At the PBE level, ordered Sn0.75Ge0.25O2 (C2/m) shows a lattice constant a of 9.440 Å, a lattice constant b of 6.328 Å, a lattice constant c of 4.767 Å, a density of 6.494 g/cm³, a mean distance to the nearest neighbour of 1.990 Å and a β of the conventional cell of 90.23 °.